ordered Cd0.5Zn0.5S(010) surface [Cm], 3.9 Å film by PBEsol+D3 → electron affinity 3.41 eV
TaPd14Cu [P4/mmm], neutral Pd vacancy (site 3 of 5), 32-atom cell by r²SCAN+SOC → density of states N(E) averaged over approximately EF ± 0.4 eV 0.971 states/eV per atom
V2MoMn [Fm-3m], (110) surface, 4.2 Å film by PBEsol → average nearest-neighbor distance 2.329 Å, z_max − z_min of the slab's atomic positions 2.225 Å, min. internuclear distance 2.279 Å
ordered Mg2In2.5Ga0.5, (001) slab, about 14 Å thick (on the ordered crystal's own axes), with Pb for the outermost In by r2SCAN → work function Φ 3.85 eV
Ni7Al3(010) surface [C2/m], 3.6 Å film by HSE06 (remark: doubtful: it includes the strain energy of another functional's geometry) → E_surf 2.21 J m-2
Ta2Mo [I4/mmm], (110) surface, 4.5 Å film by r2SCAN → average nearest-neighbor distance 2.602 Å, z_max − z_min of the slab's atomic positions 2.157 Å, min. internuclear distance 2.602 Å
Ca3Al4Sn2 [P31m], magnesium on the tin site, 1 in 6 by r2SCAN → density of states N(E) averaged over approximately EF ± 0.4 eV 0.353 states/eV per atom
Ti3Pd5 [P4/mmm] by r2SCAN → density of states N(E) averaged over approximately EF ± 0.4 eV 0.697 states/eV per atom
CsBaIrH6 [F-43m], (110) surface, 5.8 Å film by rSCAN → electron affinity 1.02 eV
Ru3Co5Si8 [R3], platinum on the cobalt site (next to 7 Si), 1 in 10 by PBEsol → spin polarization P close to the Fermi level -8.29 %, highest spin magnetic moment among all atomic sites 0.331 μ_B
Co2FeSi [Fm-3m], Ga substituting for Fe, 1 in 8 by r2SCAN → cell parameter a 5.600 Å, mean dopant–neighbour distance over the 8 closest atoms 2.448 Å, per-atom volume change ΔV/V0 0.007 %
Pd20Te7 [R-3], Pt substituting for Pd (site 3 of 4), 1 in 20 by r2SCAN → substitutional energy 0.52 eV